Calculated properties

Crystal	Space group	Theory	Average distance d_avg from Cs to the 8 nearest atoms [Å]
CsKAc2Cl8	Imma	DFT-HSE06	3.437